First-principles data

With WC, we obtain for rhombohedral Sc3InS6 (space group R3) a calculated bandgap of 1.33 eV. Calculations on triclinic SnC2N2Te2 (space group P-1) with rVV10 yield an electron effective mass of 1.01 m_0. With DFT (PBEsol), we obtain for fluorite-type BaBr2 a bulk elastic modulus of 28 GPa. Measurements on BaBr2 (Pnma) find a bulk modulus of 38.6 GPa. With DFT (r2SCAN), we obtain for orthorhombic ZrV2Mo3 (space group Cmmm) a DOS within ~0.2 eV of E_F of 0.963 states/eV per atom, a free-carrier plasma energy averaged over all directions of 6.731 eV and a ρ_0λ averaged over transport directions of 6.372 10⁻¹⁶ Ω m². With SCAN, we obtain for orthorhombic InGaPSb (space group Pmm2) (+3% uniaxial strain parallel to [100]) (remark: doubtful: the gap is so narrow that the bands may be crossed or inverted) a calculated minimum vertical band gap of 0.063 eV. Calculations on cubic Ba2LuPO6 (space group Fm-3m) with DFT (PBEsol) (remark: doubtful) yield a directionally averaged hole effective mass (harmonic mean) of 1.847 m_0. With LDA (VWN), we obtain for Mg3ZnO4 (space group Pm-3m) a calculated minimum vertical band gap of 3.431 eV. Calculations on monoclinic MgZn4SeS2Te2 (space group Cm) with DFT (PBEsol) yield a highest Γ-point phonon frequency of the simulation cell of 336.5 1/cm and a mixing enthalpy with respect to Cm MgZn4Se3Te2 and Cm MgZn4S3Te2 of -5.949 meV/atom.